Simulation summary

Crystal & Symmetry & Case & Theory & Remark & Defect formation enthalpy ΔHf [eV] \\
\hline
Ca3YAu4 & #229 & neutral Ca-site vacancy (VCa), 32-atom host supercell, chemical potentials taken from the elemental phases & PBEsol & - & 2.34 \\
palladium trifluoride & #167 & neutral F-site vacancy (VF), 32-atom supercell, Pd-rich conditions & r²SCAN & - & 0.75 \\
Hf2ZrNbN4 & #25 & neutral Nb-site vacancy (VNb), 32-atom host supercell, chemical potentials taken from the elemental phases & PBEsol & - & 1.32 \\
Pb3SnS3Se & #8 & neutral antisite Se on the Sn sublattice (SeSn) (next to 3 S and 3 Se), 48-atom host supercell, chemical potentials taken from the elemental phases & optB88-vdW & - & 2.00 \\
Zr2Cu2GeSiSb2 & #115 & neutral Si-site vacancy (VSi), 32-atom host supercell, chemical potentials taken from the elemental phases & r²SCAN+SOC & doubtful: it includes the strain energy of another functional's geometry & 1.52 \\
Ti5Ge3N & #193 & neutral Ti-site vacancy (VTi) (8-fold site), 36-atom host supercell, chemical potentials taken from the elemental phases & HSE06 & doubtful: it includes the strain energy of another functional's geometry & 2.51 \\
LaPtNiAl & #160 & neutral antisite Ni on the Al sublattice (NiAl), 32-atom host supercell, chemical potentials taken from the elemental phases & MACE-MPA-0 (machine-learned potential) & - & 1.26 \\
Ba2ZnO2Cl2 & #12 & neutral Ba-site vacancy (VBa), 28-atom host supercell, chemical potentials taken from the elemental phases & PBEsol & - & 9.11 \\
Sb4Te2Se & C2/m & neutral Sb vacancy (site 4 of 4), 42-atom cell, from the pure elements & LDA & doubtful: it includes the strain energy of another functional's geometry & 1.80 \\
Cs2TlCl5 & #107 & neutral Tl-site vacancy (VTl), 32-atom host supercell, chemical potentials taken from the elemental phases & LDA & doubtful: it includes the strain energy of another functional's geometry & 3.94 \\
Y8SiTe3Se3 & #166 & neutral antisite Te on the Se sublattice (TeSe), 30-atom host supercell, chemical potentials taken from the elemental phases & rev-vdW-DF2 & doubtful: it includes the strain energy of another functional's geometry & 1.25 \\
SrCaMo2O8 & #119 & neutral Sr interstitial (Sr_i), 36-atom host supercell, chemical potentials taken from the elemental phases & MS-PBEl & doubtful: it includes the strain energy of another functional's geometry & 1.03 \\
Sc4Ru3In & #123 & neutral In-site vacancy (VIn), 32-atom host supercell, chemical potentials taken from the elemental phases & vdW-DF3-opt1 & doubtful: it includes the strain energy of another functional's geometry & 1.50 \\
BaPdP & #187 & neutral Pd-site vacancy (VPd), 24-atom host supercell, chemical potentials taken from the elemental phases & r²SCAN+SOC & doubtful: it includes the strain energy of another functional's geometry & 1.23 \\
Hf2NbC3 & P-3m1 & neutral Hf vacancy, 24-atom cell, from the pure elements & PET-OMAD-S (machine-learned potential) & - & 8.20 \\
In5AlN5As & P3m1 & neutral In vacancy (site 4 of 5), 36-atom cell, from the pure elements & MACE-MPA-0 (machine-learned potential) & doubtful: a label or description may not fit the structure that was computed & -0.70 \\
Hf3TaNb3C7 & #8 & neutral C-site vacancy (VC) (site 7 of 7), 42-atom host supercell, chemical potentials taken from the elemental phases & r²SCAN & - & 0.12 \\
BeZnTe2 & #8 & neutral Te-site vacancy (VTe) (site 3 of 4), 32-atom host supercell, chemical potentials taken from the elemental phases & MACE-MPA-0 (machine-learned potential) & - & 3.04 \\
V9W4 & #166 & neutral W-site vacancy (v_W) (16-fold site), 52-atom supercell, V-rich conditions & PBEsol & - & 5.65 \\
In3Se2S & #156 & neutral antisite In on the Se sublattice (InSe) (site 4 of 4), 48-atom host supercell, chemical potentials taken from the elemental phases & SevenNet-l3i5+D3(BJ) (machine-learned potential) & - & 1.72 \\
CsNaPtAs2 & #15 & neutral Cs-site vacancy (VCs), 30-atom host supercell, chemical potentials taken from the elemental phases & PET-OMat-S (machine-learned potential) & - & 1.15 \\
SrAl6HfO12 & #5 & neutral O-site vacancy (VO) (site 2 of 6), 40-atom host supercell, chemical potentials taken from the elemental phases & vdW-DF2 & doubtful: it includes the strain energy of another functional's geometry & 6.50 \\
Na3Ca3AlP4 & #186 & neutral antisite P on the Al sublattice (PAl), 44-atom host supercell, chemical potentials taken from the elemental phases & MACE-MPA-0 (machine-learned potential) & - & 1.76 \\
Mg3Y3Ir2Zn & #157 & neutral Zn interstitial (Zn_i), 27-atom host supercell, chemical potentials taken from the elemental phases & PET-OMat-S (machine-learned potential) & - & 1.75 \\